Relaxed structures from a DFT study of the etch step (*O)3Si(OH) + HF(g) + H2O(g) → (*O)2SiF(OH) + *OH + H2O(g) (HF breaking the Si-O back bond, with H2O as the proton's relay) on amorphous SiO2 with 1.4 free OH per nm²

They can include metastable forms, forms that only their symmetry keeps from distorting, and reference structures, such as a clean host or a free molecule. Many lattices were held, and may come from another functional. Learned potentials proposed many of the starting structures, and made any amorphous part.

A slab (1 F, 11 H, 59 O and 29 Si atoms), relaxed in r2SCAN+rVV10 with the first 34 atoms held:
100
Lattice="12.0481 0 0 -0.1842 12.0409 0 0 0 25" pbc="T T F"
H 6.495 8.504 6
H 1.397 2.37 6.221
H 5.891 4.253 6.189
H 11.44 11.547 6.235
O 0.269 11.591 6.618
O 0.771 2.226 6.933
O 8.161 3.645 7.092
H 10.633 4.226 7.212
Si 6.606 3.958 7.436
Si 6.571 8.685 7.449
Si 0.771 0.764 7.654
O 7.192 10.182 7.744
H 2.94 4.14 7.884
Si 9.444 3.98 8.027
O 5.941 2.668 8.148
O 7.549 7.546 8.092
O 5.076 8.57 8.086
O 2.237 0.405 8.21
O 6.488 5.182 8.481
O 9.145 0.083 8.704
O 11.695 0.874 8.784
O 9.067 5.368 8.81
O 3.884 10.753 8.875
O 9.703 2.679 8.951
Si 7.654 6.183 8.968
Si 7.948 10.878 9.001
Si 3.326 0.06 9.347
Si 10.2 1.178 9.301
Si 4.285 9.267 9.312
O 8.806 9.659 9.647
O 2.968 8.441 9.835
O 6.863 11.426 10.101
O 5.329 9.28 10.562
O 2.308 11.819 10.685
Si 2.98 4.293 9.356
O 3.086 5.886 9.532
Si 5.342 2.504 9.636
O 4.488 1.139 9.65
O 4.333 3.693 10.009
O 1.741 3.648 10.203
O 6.593 2.65 10.649
O 7.39 6.404 10.553
Si 2.848 7.042 10.604
O 10.462 1.076 10.869
O 1.381 6.801 11.248
Si 9.106 9.531 11.28
O 9.169 3.248 11.539
O 4.073 7.129 11.695
O 10.52 10.173 11.727
Si 7.067 11.625 11.683
Si 7.735 2.518 11.76
Si 1.365 3.329 11.765
O 9.009 7.998 11.789
O 8.114 0.939 11.851
Si 10.454 2.297 11.923
O 11.807 3.16 11.876
Si 7.737 7.008 12.013
Si 5.046 8.434 11.954
O 7.942 10.332 12.085
Si 2.026 0.301 12.161
O 2.097 1.942 12.224
O 6.434 7.846 12.524
O 0.306 11.927 12.489
O 5.786 11.926 12.641
O 1.771 4.648 12.667
Si 1.165 6.179 12.739
O 4.314 9.395 13.012
Si 11.336 10.769 13.009
O 8.063 5.885 13.138
O 7.223 2.972 13.197
O 10.202 1.593 13.334
O 11.707 6.137 13.33
O 2.818 11.642 13.256
O 0.233 9.571 13.55
H 4.376 6.192 13.642
O 1.925 7.317 13.649
Si 3.603 10.442 14.028
O 10.259 11.329 14.147
Si 9.332 0.519 14.235
Si 6.258 0.079 14.278
O 7.693 11.712 14.308
Si 1.193 8.582 14.413
O 4.606 5.828 14.509
Si 8.288 5.669 14.744
Si 7.539 2.637 14.758
H 5.42 6.278 14.798
O 2.473 9.551 14.866
O 4.85 11.173 14.865
O 6.253 1.573 14.989
Si 11.419 6.332 14.953
O 9.804 6.131 15.133
O 8.817 1.733 15.258
O 7.857 4.162 15.283
O 7.22 6.699 15.438
O 0.079 7.794 15.353
H 3.452 5.832 15.483
O 0.063 5.18 15.834
H 1.008 5.303 16.033
F 2.72 5.821 16.133
H 7.283 6.842 16.386
